Task: estimate the RPBE//rev-vdW-DF2 result for adsorbed Si atom on Ru(10-15) (remark: the same calculation in rev-vdW-DF2 missed its lab check).
Answer: formation energy relative to SiH4(g) and H2(g) -1.95 eV

Task: estimate the LC-ωPBE-D3(BJ)/SMD//B3LYP-D4 result for the splitting of the silicon–hydrogen bond of Si(SiH3)3–H (a cluster mimicking silicon) by the F⁻ anion in water (microsolvated by 3 additional H2O, c(etchant) = 1 mol/L, direct path without an adduct) (remark: this method missed its lab check; the change with temperature is unreliable).
Answer: base-10 logarithm of the per-bond Eyring rate in s⁻¹ at 80 °C and an etchant concentration of 1 mol L⁻¹ -8.7

Task: estimate the harmonic transition-state theory on optB88-vdW//rev-vdW-DF2 result for the reaction Mo(HN(CH3)2)(N(CH3)2)2N* → Mo(N(CH3)2)2N* + HN(CH3)2* on Mo/N-terminated β-Mo2N(001) (remark: the same calculation in rev-vdW-DF2 missed its lab check on barriers; only an estimate, as no saddle converged).
Answer: log10(k1/s⁻¹), forward step, T = 200 °C 0.8, log10(k1/s⁻¹), forward step, T = 300 °C 3.2, log10(k1/s⁻¹), forward step, T = 400 °C 4.9 and log10 of the backward rate constant in site⁻¹ s⁻¹ at 300 °C and unit coverages -0.9

Task: estimate the PBEsol result for wurtzite Ga0.75Sc0.25N containing 12.5 at.% boron relative to total cations (no applied stress, one quasirandom Ga30Sc12B6N48 supercell, single-domain homogeneous reversal by way of the h-BN-type structure).
Answer: spontaneous polarization Ps (half the switched charge along c) 122.5 μC/cm²